Computed values

We ran r2SCAN on CuCr₂O₁₂S₂ (P2₁/c, no. 14) and found that its calculated band gap is 0.3 eV.
We ran PBE on Nb₅Eu₂O₉ (P4/mmm, no. 123) and found that its calculated band gap is 0.0 eV.
When GdAgS₂ (R3̄m, no. 166) is calculated with PBE, the calculated band gap is 1.3 eV.
When Cs₂I₃ (P4/mmm, no. 123) is calculated with HSE06, the calculated band gap is 2.5 eV.